crystal, symmetry, system, method, remark, ²⁹Si a_iso [MHz], silicon-29 dipolar hyperfine coupling constant (A∥ − A_iso)/2 [MHz]
diamond cubic Si, Fd-3m, "Al on Si's site next to In on Si's site, charge -1, spin 1/2, about C3v symmetry, nucleus: Si with 3 Si at 2.33 to 2.34 Å and 1 In at 2.52 Å, 4.17 Å from the atom with the most spin, mean of 3 alike", r2SCAN on HSE06 geometries, the isotropic part lacks core polarization, -8.80, -3.47